Relaxed structures from a DFT study of these cases:
- an O vacancy with added N near the interface of monoclinic HfO2(001) on amorphous SiO2
- an O vacancy near the interface of monoclinic HfO2(001) on amorphous SiO2

They can include metastable forms and reference structures, such as a clean host or a free molecule. Learned potentials proposed many of the starting structures, and made any amorphous part.

A periodic cell (Hf50NO177Si39, charge +3), relaxed in r2SCAN:
267
Lattice="11.4649 0 0 0.1224 11.5557 0 0 0 26.6217" pbc="T T T"
O 0.544 4.088 0.044
O 10.497 1.847 0.097
O 2.909 8.658 0.089
O 7.969 8.857 0.127
O 3.46 11.338 0.105
O 1.212 6.75 0.22
O 6.145 4.184 0.314
O 2.797 2.312 0.515
O 9.66 5.308 0.537
O 0.616 9.321 0.507
O 7.462 0.298 0.589
O 5.521 7.06 0.707
Hf 5.699 11.422 0.658
Hf 3.615 6.804 0.888
Hf 10.026 9.021 0.951
Hf 0.791 2.248 1.199
Hf 7.768 4.523 1.22
Hf 9.141 0.786 1.367
Hf 4.71 3.208 1.352
Hf 2.423 10.108 1.537
Hf 0.157 5.592 1.556
Hf 6.857 8.023 1.677
O 1.21 0.325 1.79
O 8.314 2.708 1.811
O 3.642 4.953 1.784
O 10.658 7.363 2.015
O 5.925 9.78 1.962
O 5.476 1.488 2.365
O 10.149 10.709 2.414
O 0.934 3.787 2.541
O 7.77 6.187 2.477
O 3.314 8.367 2.586
O 10.828 1.76 2.741
O 8.647 8.678 2.744
O 6.321 4.064 2.839
O 3.872 10.973 2.793
O 1.656 6.279 2.87
O 3.526 2.871 3.21
O 10.334 5.114 3.232
O 8.103 0.533 3.254
O 1.261 9.739 3.279
O 5.869 7.567 3.48
Hf 0.233 0.008 3.633
Hf 7.183 2.323 3.621
Hf 2.641 4.643 3.691
Hf 9.526 6.964 3.681
Hf 4.855 9.355 3.748
Hf 3.966 1.087 3.988
Hf 10.896 3.362 4.133
Hf 1.797 7.939 4.109
Hf 8.711 10.31 4.076
Hf 6.333 5.708 4.169
O 1.961 0.788 4.43
O 8.881 3.015 4.517
O 4.353 5.373 4.554
O 11.244 7.57 4.579
O 6.703 9.922 4.593
O 5.886 1.359 5.014
O 1.334 3.638 5.112
O 8.236 5.918 5.143
O 10.567 10.533 5.057
O 3.675 8.24 5.196
O 11.187 1.467 5.346
O 6.622 3.807 5.425
O 8.941 8.372 5.422
O 4.391 10.747 5.367
O 2.086 6.091 5.46
O 3.634 2.088 5.898
O 1.396 8.992 5.932
O 8.325 11.388 5.886
O 10.52 4.386 5.961
O 5.986 6.722 6.094
Hf 6.321 11.199 6.137
Hf 1.638 1.744 6.28
Hf 8.519 4.003 6.338
Hf 10.872 8.602 6.326
Hf 3.943 6.354 6.402
Hf 9.966 0.42 6.7
Hf 5.324 2.813 6.743
Hf 3.116 9.611 6.733
Hf 0.787 5.056 6.79
Hf 7.798 7.216 6.775
O 2.292 11.448 7.098
O 9.023 2.227 7.173
O 4.42 4.575 7.229
O 11.321 6.858 7.267
O 6.212 1.101 7.688
O 1.669 3.361 7.725
N 6.686 9.66 7.721
O 10.928 10.245 7.657
O 8.615 5.621 7.75
O 0.17 1.255 7.939
O 4.088 7.934 7.868
O 5.174 10.331 7.899
O 7.053 3.605 8.041
O 9.319 8.186 8.016
O 2.448 5.924 8.088
O 8.924 0.087 8.524
O 2.057 9.254 8.521
O 4.255 2.413 8.561
O 11.158 4.689 8.649
O 6.768 6.993 8.76
Hf 7.952 1.835 8.92
Hf 1.147 11.095 8.881
Hf 3.289 4.191 9.025
O 7.252 9.77 8.964
Hf 10.225 6.479 9.076
Hf 5.564 8.487 9.223
Hf 4.726 0.628 9.328
Hf 9.494 9.811 9.302
Hf 0.163 2.864 9.386
Hf 7.069 5.107 9.507
Hf 2.423 7.506 9.528
O 2.783 0.144 9.708
O 9.648 2.39 9.916
O 5.073 4.822 9.939
O 0.503 7.078 9.973
O 11.285 10.11 10.195
O 6.601 0.76 10.309
O 2.014 3.097 10.327
O 8.942 5.371 10.422
O 0.482 0.93 10.517
O 4.335 7.591 10.542
O 7.346 3.225 10.581
O 5.151 10.138 10.557
O 2.796 5.514 10.699
O 9.68 7.938 10.674
O 4.347 1.596 11.077
O 8.889 10.812 11.05
O 2.102 8.846 11.164
O 11.238 3.816 11.279
Hf 2.305 1.149 11.553
O 6.673 5.951 11.585
O 7.216 8.602 11.607
Hf 6.963 10.531 11.643
Hf 9.22 3.592 11.65
Hf 4.662 5.789 11.764
Hf 0.096 8.239 11.763
Hf 10.694 11.522 11.801
Hf 6.142 2.181 11.874
Hf 3.838 9.412 12.018
Hf 1.529 4.521 12.105
Hf 8.353 7.017 12.246
O 3.131 11.142 12.43
O 4.968 3.768 12.591
O 1.44 6.849 12.6
O 10.88 9.834 12.69
O 9.627 1.623 12.814
O 7.238 0.632 12.924
O 2.518 2.8 12.88
O 0.703 0.583 13.043
O 7.613 3.036 13.112
O 9.25 4.994 13.081
O 10.438 7.068 13.11
O 3.976 7.655 13.104
O 5.549 10.412 13.175
O 3.219 5.336 13.353
O 4.762 1.481 13.64
Si 3.959 2.965 13.631
Si 8.263 1.675 13.728
O 0.375 4.75 13.65
Si 2.659 6.843 13.669
Si 10.516 5.606 13.932
O 7.992 7.261 14.167
O 1.558 9.773 14.215
Si 5.169 11.508 14.335
Si 0.859 11.279 14.419
O 10.817 11.111 15.026
O 3.813 3.396 15.122
O 2.192 7.376 15.119
O 3.974 10.828 15.132
O 8.209 1.648 15.337
O 6.15 0.233 15.449
O 10.336 5.449 15.517
Si 1.5 8.788 15.539
O 8.866 9.326 15.492
O 1.628 0.438 15.576
Si 8.167 7.852 15.673
O 11.392 8.678 15.861
Si 10.296 9.886 15.983
Si 6.879 1.386 16.311
O 6.703 7.941 16.316
Si 2.897 11.088 16.309
O 5.987 2.745 16.433
Si 4.579 3.571 16.535
O 4.731 5.163 16.722
O 2.289 9.619 16.695
O 9.011 7.06 16.835
Si 10.204 5.981 17.05
O 3.424 0.329 17.529
O 0.12 6.676 17.533
O 10.228 10.414 17.483
O 3.535 2.982 17.596
O 4.542 7.723 17.599
Si 6.049 8.335 17.737
O 7.165 0.798 17.777
Si 4.167 6.164 17.885
O 6.283 9.92 17.862
O 2.583 6.019 18.048
O 9.94 4.826 18.192
Si 3.064 1.668 18.396
O 1.483 1.647 18.675
Si 1.185 6.43 18.73
Si 6.999 11.062 18.761
O 6.652 7.669 19.1
Si 10.046 10.603 19.074
O 4.949 5.67 19.21
O 8.447 10.65 19.372
O 10.691 0.397 19.493
Si 10.68 4.441 19.632
O 1.371 7.764 19.604
O 3.958 1.675 19.715
O 0.623 5.239 19.66
Si 0.352 1.497 19.838
O 11.004 2.884 19.872
O 10.754 9.38 19.868
O 5.92 11.326 19.93
Si 6.132 6.429 20.005
O 7.371 5.454 20.299
Si 0.735 8.95 20.475
O 1.794 10.187 20.459
Si 4.802 0.757 20.731
O 9.793 4.885 20.912
O 1.155 1.067 21.208
O 5.466 6.83 21.442
O 5.835 1.703 21.523
Si 8.323 5.018 21.532
O 3.647 0.013 21.624
Si 2.157 11.293 21.603
O 5.232 4.197 21.969
O 0.546 8.503 22.031
O 7.759 3.593 22.127
Si 6.26 3.002 22.354
Si 5.04 5.708 22.527
O 8.295 6.181 22.693
O 1.653 10.657 23.037
O 3.546 5.821 23.078
Si 0.732 9.342 23.397
O 5.986 5.847 23.842
O 6.08 2.495 23.899
Si 7.392 6.59 23.985
O 10.755 9.769 23.985
O 10.147 0.688 24.325
O 7.14 8.158 24.273
O 11.245 2.985 24.405
O 1.72 4.685 24.36
Si 3.235 5.17 24.528
O 8.266 10.436 24.526
O 3.545 1.429 24.583
O 1.352 8.415 24.584
O 10.717 5.503 24.756
Si 9.805 10.763 24.8
Si 4.824 2.434 24.881
O 4.143 3.888 24.958
Si 0.341 4.359 25.045
Si 11.1 1.613 25.191
O 8.138 6.011 25.325
Si 7.283 9.404 25.298
O 1.135 1.09 25.698
O 3.475 6.224 25.683
Si 9.686 6.207 25.768
O 5.942 10.163 25.76
Si 2.776 1.104 25.969
O 10.153 7.713 26.022
Si 1.408 8.226 26.174
O 5.227 1.834 26.366
O 9.979 10.78 26.434

A periodic cell (Hf50NO177Si39, charge +4, net moment 1 μB), relaxed in r2SCAN:
267
Lattice="11.4649 0 0 0.1224 11.5557 0 0 0 26.6217" pbc="T T T"
O 0.545 4.093 0.012
O 10.496 1.827 0.075
O 1.3 6.736 0.137
O 2.952 8.667 0.089
O 7.962 8.825 0.094
O 3.461 11.341 0.079
O 6.122 4.175 0.276
O 2.785 2.307 0.508
O 9.675 5.275 0.531
O 0.632 9.28 0.48
O 7.464 0.269 0.57
Hf 5.695 11.408 0.626
O 5.397 7.033 0.703
Hf 10.018 8.992 0.926
Hf 3.516 6.833 1.096
Hf 0.783 2.226 1.181
Hf 7.747 4.509 1.173
Hf 9.138 0.766 1.344
Hf 4.707 3.191 1.344
Hf 2.426 10.123 1.53
Hf 0.126 5.544 1.561
Hf 6.805 7.992 1.62
O 1.202 0.31 1.768
O 8.307 2.695 1.761
O 3.634 4.924 1.77
O 5.867 9.741 1.893
O 10.694 7.34 1.991
O 5.459 1.463 2.328
O 7.751 6.172 2.427
O 10.153 10.678 2.387
O 0.921 3.779 2.52
O 3.301 8.358 2.582
O 10.825 1.742 2.723
O 8.636 8.643 2.681
O 6.31 4.048 2.795
O 1.708 6.291 2.788
O 3.856 10.956 2.794
O 8.123 0.528 3.234
O 3.515 2.864 3.201
O 10.346 5.102 3.211
O 1.265 9.732 3.272
O 5.858 7.56 3.442
Hf 7.188 2.323 3.567
Hf 0.346 11.552 3.634
Hf 2.627 4.623 3.695
Hf 9.507 6.951 3.661
Hf 4.855 9.354 3.749
Hf 3.936 1.082 3.977
Hf 8.742 10.274 4.019
Hf 10.886 3.331 4.135
Hf 6.323 5.694 4.147
Hf 1.756 7.932 4.126
O 1.941 0.785 4.409
O 8.869 3.008 4.482
O 4.338 5.375 4.506
O 6.711 9.97 4.451
O 11.215 7.557 4.565
O 5.851 1.423 4.946
O 10.58 10.507 5.037
O 1.322 3.622 5.095
O 8.242 5.899 5.105
O 3.645 8.249 5.166
O 11.168 1.449 5.335
O 6.61 3.817 5.4
O 2.065 6.075 5.426
O 8.91 8.367 5.38
O 4.399 10.743 5.369
O 8.352 11.326 5.843
O 3.612 2.058 5.896
O 10.505 4.351 5.952
O 5.975 6.714 6.035
O 1.362 8.939 5.956
Hf 6.384 11.273 5.987
Hf 1.619 1.721 6.286
Hf 8.501 3.971 6.324
Hf 10.825 8.597 6.343
Hf 3.933 6.362 6.381
Hf 9.966 0.391 6.714
Hf 5.308 2.808 6.724
Hf 3.079 9.597 6.739
Hf 0.766 5.042 6.789
Hf 7.794 7.173 6.761
O 8.984 2.186 7.138
O 2.206 11.417 7.07
O 4.395 4.567 7.189
O 11.285 6.837 7.246
N 5.994 9.688 7.385
O 6.151 1.034 7.631
O 1.655 3.333 7.71
O 8.599 5.584 7.728
O 10.906 10.237 7.658
O 4.003 7.894 7.831
O 0.123 1.249 7.945
O 7.026 3.576 8.015
O 9.279 8.179 7.995
O 4.896 10.293 8.045
O 2.414 5.89 8.066
O 8.806 0.03 8.476
O 4.268 2.426 8.554
O 6.713 6.982 8.648
O 2.043 9.261 8.577
O 11.164 4.683 8.653
Hf 7.925 1.822 8.918
Hf 1.094 11.076 8.897
Hf 3.297 4.187 8.999
Hf 10.225 6.487 9.091
Hf 5.632 8.585 9.211
Hf 4.698 0.64 9.338
Hf 0.152 2.853 9.379
Hf 9.361 9.8 9.366
Hf 7.084 5.129 9.471
Hf 2.446 7.472 9.48
O 2.748 0.166 9.685
O 7.363 9.494 9.704
O 9.636 2.38 9.886
O 5.07 4.854 9.907
O 0.498 7.088 9.956
O 11.263 10.078 10.224
O 6.575 0.812 10.264
O 2.034 3.086 10.301
O 8.961 5.326 10.373
O 0.476 0.933 10.524
O 4.344 7.621 10.514
O 7.331 3.254 10.559
O 5.133 10.143 10.629
O 2.775 5.526 10.677
O 9.634 7.919 10.69
O 4.32 1.593 11.09
O 8.95 10.962 11.093
O 2.089 8.779 11.218
O 11.273 3.751 11.308
O 6.692 6.07 11.528
Hf 2.299 1.142 11.557
Hf 9.222 3.599 11.628
Hf 7.06 10.471 11.629
Hf 4.693 5.832 11.719
Hf 11.463 8.338 11.724
Hf 10.592 0.027 11.844
Hf 6.142 2.182 11.847
Hf 1.598 4.449 12.028
Hf 3.934 9.441 12.087
O 7.46 8.734 12.333
Hf 8.362 7.019 12.421
O 3.036 11.089 12.38
O 4.966 3.805 12.551
O 1.535 7.209 12.608
O 10.887 9.889 12.735
O 9.636 1.669 12.825
O 7.23 0.672 12.895
O 2.535 2.805 12.89
O 0.712 0.633 13.111
O 7.614 3.079 13.074
O 9.406 4.955 13.07
O 4.101 7.656 13.137
O 10.44 7.151 13.152
O 5.495 10.483 13.156
O 3.188 5.404 13.265
O 4.774 1.527 13.648
Si 3.99 3.004 13.624
O 0.564 5.084 13.554
Si 8.252 1.714 13.706
Si 2.749 6.912 13.697
Si 10.587 5.68 13.939
Si 5.061 0 14.344
O 1.58 9.813 14.27
O 8.057 6.933 14.361
Si 0.851 11.301 14.477
O 3.855 3.512 15.092
O 2.276 7.406 15.149
O 3.959 10.922 15.133
O 10.808 11.078 15.065
O 8.212 1.694 15.314
O 6.179 0.248 15.445
O 10.445 5.414 15.514
O 8.93 9.163 15.463
Si 1.555 8.813 15.578
O 1.596 0.459 15.656
Si 8.22 7.716 15.769
O 11.459 8.656 15.919
Si 10.307 9.818 15.987
Si 6.901 1.413 16.302
Si 2.906 11.128 16.343
O 5.994 2.761 16.416
O 6.767 7.896 16.411
Si 4.606 3.614 16.526
O 2.354 9.638 16.729
O 4.792 5.194 16.762
O 9.072 6.958 16.938
Si 10.284 5.899 17.069
O 0.195 6.601 17.538
O 10.154 10.348 17.48
O 3.449 0.36 17.562
O 3.545 3.009 17.56
O 4.572 7.751 17.64
O 7.202 0.832 17.766
Si 6.077 8.369 17.786
Si 4.218 6.186 17.925
O 6.316 9.956 17.855
O 2.643 5.995 18.101
O 10.018 4.74 18.202
Si 3.081 1.716 18.397
O 1.5 1.701 18.674
Si 1.232 6.39 18.759
Si 7.024 11.104 18.756
Si 10.046 10.597 19.066
O 6.655 7.757 19.187
O 4.997 5.71 19.258
O 10.736 0.382 19.426
O 8.457 10.695 19.405
O 1.383 7.748 19.601
O 3.967 1.743 19.726
Si 10.721 4.412 19.668
O 0.665 5.211 19.706
Si 0.371 1.487 19.825
O 11.01 2.858 19.942
O 10.76 9.38 19.868
O 5.93 11.383 19.907
Si 6.156 6.492 20.059
O 7.402 5.523 20.34
O 1.813 10.169 20.441
Si 0.744 8.941 20.453
Si 4.804 0.792 20.716
O 9.814 4.886 20.929
O 1.166 1.046 21.194
Si 8.348 5.029 21.547
O 5.479 6.865 21.504
O 3.659 0.015 21.595
O 5.816 1.722 21.555
Si 2.175 11.282 21.574
O 5.196 4.225 21.989
O 0.559 8.49 22.012
O 7.742 3.612 22.118
Si 6.243 3.034 22.351
Si 5.045 5.731 22.562
O 8.322 6.155 22.75
O 1.67 10.656 23.017
O 3.556 5.886 23.15
Si 0.758 9.339 23.361
O 6.067 2.569 23.914
O 5.983 5.824 23.887
Si 7.39 6.57 24.01
O 10.787 9.73 23.992
O 10.157 0.65 24.302
O 1.66 4.674 24.294
O 7.13 8.138 24.261
O 11.224 2.951 24.38
Si 3.158 5.14 24.514
O 1.419 8.417 24.538
O 8.284 10.406 24.495
O 3.529 1.484 24.566
O 10.669 5.468 24.727
Si 9.821 10.727 24.778
Si 4.816 2.47 24.886
O 4.106 3.932 25.012
Si 0.292 4.328 25.015
Si 11.099 1.579 25.169
Si 7.283 9.395 25.266
O 8.108 6.006 25.382
O 1.137 1.079 25.682
O 5.947 10.164 25.716
O 3.238 6.214 25.758
Si 9.674 6.18 25.767
Si 2.776 1.111 25.951
O 10.178 7.672 26.013
Si 1.476 8.264 26.12
O 5.215 1.833 26.35
O 9.987 10.747 26.415

A periodic cell (Hf50NO177Si39, charge +2, net moment 1 μB), relaxed in r2SCAN:
267
Lattice="11.4649 0 0 0.1224 11.5557 0 0 0 26.6217" pbc="T T T"
O 10.49 1.843 0.108
O 0.538 4.085 0.052
O 2.893 8.654 0.09
O 7.961 8.85 0.13
O 3.454 11.335 0.1
O 1.191 6.745 0.213
O 6.16 4.18 0.323
O 2.791 2.308 0.525
O 9.652 5.305 0.535
O 0.602 9.319 0.514
O 7.452 0.287 0.602
O 5.492 7.066 0.716
Hf 5.688 11.416 0.69
Hf 3.589 6.801 0.914
Hf 10.015 9.02 0.972
Hf 0.785 2.241 1.212
Hf 7.778 4.5 1.245
Hf 9.129 0.779 1.388
Hf 4.724 3.206 1.374
Hf 2.415 10.107 1.541
Hf 0.149 5.589 1.568
Hf 6.851 8.004 1.682
O 1.197 0.318 1.786
O 8.315 2.689 1.831
O 3.642 4.936 1.777
O 10.649 7.358 2.018
O 5.938 9.771 1.969
O 5.48 1.474 2.378
O 10.139 10.699 2.42
O 0.93 3.782 2.546
O 7.764 6.178 2.476
O 3.31 8.368 2.577
O 10.822 1.754 2.747
O 6.32 4.042 2.847
O 1.672 6.278 2.847
O 8.636 8.671 2.755
O 3.882 10.972 2.773
O 3.542 2.866 3.227
O 10.326 5.106 3.228
O 8.099 0.523 3.27
O 1.258 9.737 3.278
O 5.867 7.559 3.479
Hf 0.22 0.002 3.644
Hf 7.163 2.298 3.667
Hf 2.637 4.632 3.689
Hf 9.517 6.962 3.701
Hf 4.854 9.349 3.748
Hf 3.975 1.07 4.009
Hf 10.879 3.357 4.142
Hf 1.795 7.94 4.116
Hf 8.683 10.303 4.111
Hf 6.341 5.701 4.174
O 1.953 0.788 4.415
O 8.872 3.011 4.528
O 4.353 5.371 4.528
O 11.251 7.541 4.579
O 6.684 9.904 4.619
O 5.88 1.32 5.048
O 1.323 3.632 5.107
O 8.236 5.908 5.134
O 10.552 10.537 5.061
O 3.669 8.246 5.181
O 11.171 1.465 5.344
O 4.377 10.745 5.344
O 6.613 3.788 5.419
O 2.087 6.071 5.438
O 8.969 8.358 5.415
O 3.619 2.063 5.908
O 1.385 8.98 5.923
O 8.294 11.389 5.907
O 10.511 4.387 5.964
O 5.984 6.7 6.085
Hf 1.617 1.74 6.276
Hf 8.502 4.023 6.346
Hf 10.89 8.585 6.335
Hf 6.274 11.079 6.259
Hf 3.941 6.333 6.375
Hf 9.938 0.422 6.703
Hf 5.328 2.77 6.736
Hf 3.126 9.652 6.733
Hf 0.791 5.042 6.784
Hf 7.782 7.266 6.806
O 2.192 11.443 7.06
O 9.01 2.239 7.171
O 4.407 4.544 7.192
O 11.363 6.837 7.266
N 7.152 9.376 7.41
O 6.227 1.064 7.7
O 1.675 3.348 7.723
O 10.911 10.247 7.657
O 8.585 5.632 7.793
O 4.039 7.927 7.795
O 0.144 1.274 7.949
O 4.858 10.421 7.914
O 7.038 3.61 8.03
O 9.417 8.143 8.039
O 2.458 5.907 8.075
O 8.938 0.103 8.544
O 2.036 9.26 8.519
O 4.271 2.395 8.558
O 11.157 4.675 8.637
O 6.687 7.04 8.744
O 7.337 9.67 8.759
Hf 7.949 1.847 8.922
Hf 1.135 11.104 8.874
Hf 3.309 4.18 9.003
Hf 5.491 8.631 9.037
Hf 10.246 6.472 9.081
Hf 4.734 0.572 9.288
Hf 9.507 9.804 9.293
Hf 0.169 2.864 9.386
Hf 7.078 5.159 9.477
Hf 2.424 7.51 9.495
O 2.762 0.16 9.702
O 9.649 2.404 9.921
O 5.081 4.845 9.907
O 0.517 7.067 9.982
O 11.297 10.109 10.203
O 6.616 0.771 10.301
O 2.025 3.118 10.323
O 8.947 5.386 10.437
O 0.479 0.945 10.528
O 4.373 7.676 10.451
O 5.254 10.14 10.538
O 7.339 3.255 10.563
O 2.817 5.547 10.681
O 9.694 7.936 10.689
O 8.899 10.826 11.038
O 4.348 1.573 11.078
O 2.116 8.833 11.153
O 11.245 3.842 11.277
Hf 2.321 1.152 11.544
Hf 9.217 3.61 11.631
O 6.685 6.001 11.557
Hf 4.681 5.824 11.714
Hf 6.998 10.546 11.694
Hf 6.134 2.19 11.834
Hf 0.106 8.248 11.757
O 7.33 8.657 11.831
Hf 10.7 11.529 11.799
Hf 3.869 9.41 11.954
Hf 1.541 4.543 12.08
Hf 8.383 7.012 12.278
O 3.115 11.118 12.396
O 4.974 3.796 12.547
O 1.45 6.861 12.6
O 10.895 9.842 12.694
O 9.627 1.629 12.815
O 7.233 0.651 12.935
O 2.522 2.824 12.868
O 0.7 0.594 13.062
O 7.606 3.054 13.089
O 9.297 4.964 13.1
O 10.457 7.066 13.129
O 3.994 7.67 13.053
O 5.519 10.445 13.174
O 3.25 5.357 13.328
O 4.759 1.519 13.634
Si 3.967 3.01 13.601
Si 2.685 6.858 13.643
Si 8.26 1.703 13.716
O 0.424 4.762 13.662
Si 10.552 5.598 13.94
O 8.009 7.146 14.222
O 1.561 9.791 14.228
Si 5.15 11.548 14.324
Si 0.841 11.284 14.429
O 10.799 11.087 15.036
O 3.835 3.44 15.099
O 2.243 7.397 15.103
O 3.948 10.895 15.134
O 8.204 1.675 15.329
O 6.137 0.255 15.442
O 10.37 5.439 15.53
Si 1.526 8.794 15.535
O 8.883 9.259 15.486
O 1.581 0.441 15.614
Si 8.174 7.793 15.693
O 11.421 8.658 15.871
Si 10.301 9.845 15.978
Si 6.877 1.404 16.297
O 6.713 7.922 16.342
Si 2.878 11.109 16.319
O 5.989 2.764 16.438
Si 4.582 3.591 16.519
O 4.735 5.181 16.731
O 2.309 9.622 16.699
O 9.007 7.016 16.876
Si 10.214 5.952 17.062
O 10.207 10.366 17.482
O 3.4 0.338 17.553
O 3.531 2.993 17.572
O 0.117 6.662 17.559
O 4.542 7.736 17.615
Si 6.054 8.34 17.75
O 7.171 0.809 17.762
Si 4.168 6.175 17.895
O 6.294 9.925 17.862
O 2.585 6.025 18.064
O 9.954 4.791 18.201
Si 3.06 1.694 18.395
O 1.481 1.697 18.685
Si 1.184 6.416 18.749
Si 7.003 11.08 18.751
O 6.645 7.685 19.125
Si 10.044 10.597 19.067
O 4.947 5.678 19.22
O 8.447 10.674 19.377
O 10.71 0.39 19.452
Si 10.68 4.428 19.649
O 1.357 7.749 19.628
O 3.959 1.71 19.715
O 0.632 5.214 19.673
Si 0.35 1.496 19.838
O 10.982 2.87 19.912
O 10.746 9.383 19.882
O 5.916 11.354 19.911
Si 6.125 6.438 20.02
O 7.364 5.459 20.303
Si 0.725 8.945 20.487
O 1.793 10.174 20.46
Si 4.799 0.778 20.722
O 9.787 4.895 20.917
O 1.147 1.052 21.204
O 5.831 1.711 21.529
Si 8.317 5.028 21.538
O 5.456 6.833 21.455
O 3.644 0.018 21.604
Si 2.156 11.285 21.6
O 5.225 4.201 21.977
O 0.535 8.504 22.042
O 7.752 3.603 22.134
Si 6.253 3.009 22.367
Si 5.033 5.711 22.543
O 8.285 6.198 22.688
O 1.658 10.652 23.036
O 3.54 5.824 23.093
Si 0.725 9.345 23.407
O 5.988 5.848 23.848
O 6.075 2.497 23.909
Si 7.388 6.604 23.99
O 10.748 9.783 23.982
O 10.136 0.692 24.336
O 7.124 8.168 24.275
O 11.233 2.986 24.415
O 1.717 4.673 24.365
Si 3.228 5.171 24.547
O 8.258 10.436 24.532
O 3.542 1.437 24.592
O 1.34 8.418 24.589
O 10.717 5.507 24.76
Si 9.796 10.766 24.813
Si 4.823 2.438 24.899
O 4.147 3.894 24.964
Si 0.336 4.358 25.056
Si 11.091 1.614 25.204
O 8.143 6.022 25.315
Si 7.272 9.409 25.312
O 1.131 1.09 25.694
O 3.458 6.227 25.697
Si 9.686 6.213 25.773
O 5.932 10.168 25.771
Si 2.77 1.105 25.978
O 10.149 7.72 26.023
Si 1.391 8.225 26.183
O 5.226 1.836 26.38
O 9.972 10.776 26.441
